Calculated properties

the study of a defect (r2SCAN, against HSE06's band edges) gives interstitial O in ErVO4 (space group I41/a) a defect formation energy at mid-gap under the most favorable growth conditions of 2.98 eV and an energy to form the interstitial from its elemental reservoir at a mid-gap Fermi level of 1.88 eV.
r2SCAN meta-GGA gives cubic spinel CdV2O4 a formation energy per atom of -2.3 eV per atom.